a mean-field microkinetic model on rev-vdW-DF2 (worse than guessing on published processes) gives thermal ALD of RhSi on Si-terminated MnP-type RhSi(011) (axes b < a < c) from Rh(Me-amd)(CO)2, then SiH2Cl2 (doses: 10 Pa for 2 s then 100 Pa for 10 s, with 5 s purges, Me-amd: N,N'-dimethylacetamidinate) (remark: this model missed its lab check; growth from the precursor alone may be false; the precursor already loosens a ligand as it lands; the model has no sink for the precursor's carbon, so any that stays limits growth; some by-products' volatility is assumed; no growth of RhSi, with solid C favoured; that may be false, as this functional puts deposition too far uphill; not yet steady) a net number of Rh atoms deposited per unit area per cycle at 100 °C of 0.0067 atoms/nm² and a net number of Si atoms deposited per unit area per cycle at 100 °C of 0.0067 atoms/nm².
a mean-field microkinetic model on RPBE//rev-vdW-DF2 (worse than guessing on published processes) gives Rh(acac)(CO)$_2$/NH$_3$ thermal ALD of Rh on Rh(111) with an additional H$_2$ pulse after the NH$_3$ step of each cycle (doses: 10 Pa for 2 s then 100 Pa for 10 s then 100 Pa for 10 s, with 5 s purges, acac: acetylacetonate) (remark: this model missed its lab check; the model has no sink for the precursor's carbon, so any that stays limits growth; saturation is unsure, as dense layers rebuild the surface; self-limited growth, with solid C favoured) a net number of Rh atoms deposited per unit area per cycle at 200 °C of 0.22 atoms/nm², a net number of Rh atoms deposited per unit area per cycle at 300 °C of 0.56 atoms/nm² and a net number of Rh atoms deposited per unit area per cycle at 400 °C of 0.69 atoms/nm².